compound, symmetry, method, calculated density [g cm⁻³], ⟨dNN⟩ [Å], lattice parameter along the a axis [Å], b [Å], unit cell dimension c [Å], lattice parameter β (conventional cell) [deg]
monoclinic Sc₂In₂SeS₅, "Cm, no. 8", HSE06+D3, 3.845, 2.471, 19.82, 3.865, 6.693, 109.7